We ran r2SCAN+rVV10 on Ba2IrSi (R3m, no. 160) and found that its N(E_F) including spin-orbit coupling is 0.80 per eV per atom.
We ran r2SCAN+rVV10 with HSE06 band edges on an O-for-Br substitution in CsNiCl3-type caesium cadmium bromide (in the growth that favours it most) and found that its formation energy (E_F = E_g/2) is 1.89 eV.